CuGaAl (space group Fmmm) / LDA / N(E) within ~0.2 eV of EF: 0.328 states/eV per atom
In4N3Cl3 (space group Cm), +0.5% biaxial strain in the (001) plane / HSE06@PBE (remark: doubtful: the step to a band edge, which was taken from another method's bands, may not hold here) / calculated Eg: 0.4 eV